Computed values

| Compound | Space group | Case | Theory | Result |
|---|---|---|---|---|
| C3NbSe6Ta5 | Cm | - | HSE06+D3(BJ) | formation energy -0.94 eV per atom |
| ordered Sn0.75Ge0.25S0.25Se1.75 | Cm | P substituting for Se (P(Se)) (site 6 of 7), 1/21 substitution | r2SCAN+D3(BJ) | unit-cell edge length a 13.57 Å; unit-cell parameter b 3.766 Å; c lattice constant 13.03 Å; mean dopant–neighbour distance over the 3 closest atoms 2.594 Å; volume change per atom -2.473 % |
| NiAs-type aluminum phosphide | - | neutral Al vacancy (V(Al)), periodic cell with 72 atoms | r2SCAN | average outward relaxation of the first-neighbor shell around the defect 0.054 Å; largest atomic shift in the host crystal 0.253 Å |
| BiO6ScSr2 | P21/c | Y substituting for Sr (Y(Sr)), 1/8 substitution | HSE06 | energy of substitution -1.20 eV |